r²SCAN+rVV10 run on pristine ruthenium (0001) substrate, Cl atom (in C10H10ClHf; bonded to Hf, and to Ru of the surface) of reacted HfCp2Cl2 (split into C10H10ClHf (on Ru) and Cl (on Ru)), θ = 0.99 nm⁻² (remark: other products may be lower) finished: Cl-Hf bond distance = 2.51 angstrom, bond length between adsorbate Cl and surface Ru = 2.46 angstrom, perpendicular height above the outermost heavy atom of the adsorbate-free substrate = 2.4 angstrom
r²SCAN+rVV10 run on bare W(110), Cl atom (bonded to Hf, and to W of the surface; one of 3 alike) of intact adsorbed HfCl4, coverage 0.88 per nm² finished: Cl-Hf bond distance = 2.53 angstrom, bond length between adsorbate Cl and surface W = 2.51 angstrom, perpendicular height above the outermost heavy atom of the adsorbate-free substrate = 2.6 angstrom
r²SCAN+rVV10 run on amorphous HfO2 with 6.7 OH per nm², Cl atom (bonded to Hf of the surface) of reacted HCl (split into Cl (on Hf) and H (on O)), coverage 0.84 per nm² (remark: one small patch, and a learned potential made the glass; other products may be lower) finished: bond length between adsorbate Cl and surface Hf = 2.53 angstrom, perpendicular height above the outermost heavy atom of the adsorbate-free substrate = 0.9 angstrom
r²SCAN+rVV10 run on silanol-terminated SiO2 (α-cristobalite, (101) face) with 4.9 single ≡Si–OH sites per nm², Cl atom (in Cl3H2HfO2Y; bonded to Hf; accepting an H bond from O; one of 3 alike) of the adsorbed product of the step Y-O-H* + HfCl4 → Y-O-HfCl3* + HCl (earlier: YCp3 binds at O-H and loses Cp as CpH, then H2O replaces the grafted group's Cp with OH, releasing CpH (twice)), θ = 0.61 nm⁻² (remark: one OH had gained or lost an atom beforehand, which the equation doesn't show; the product may have lower forms) finished: Cl-Hf bond distance = 2.36 angstrom, H···A distance as acceptor A in O–H···A = 2.36 angstrom, perpendicular height above the outermost heavy atom of the adsorbate-free substrate = 2.7 angstrom